Simulation summary

Crystal; Symmetry; Functional; Remark; Result
monoclinic In4SeS7; No. 8; r2SCAN+D3(BJ); -; "largest normal-mode wavenumber at the simulation cell's Brillouin-zone center 491.8 cm-1; mixing enthalpy with respect to C2/m InSe2 and C2/m InS2 7.488 meV/atom"
monoclinic LiH3SO; No. 12; MACE-MPA-0+D3(BJ) (machine-learned potential); -; largest normal-mode wavenumber at the simulation cell's Brillouin-zone center 3712 cm-1
orthorhombic SrCaAg4Ge2S8; No. 16; PET-OMat-S (machine-learned potential); -; "largest normal-mode wavenumber at the simulation cell's Brillouin-zone center 373.1 cm-1; mixing enthalpy with respect to I222 SrAg2GeS4 and I222 CaAg2GeS4 3.650 meV/atom"
Ag3Au5Ga6; Amm2; MACE-MPA-0 (machine-learned potential); doubtful: it relaxed to a cell whose proportions differ from the given one's by over 8%; largest normal-mode wavenumber at the simulation cell's Brillouin-zone center 148.9 cm-1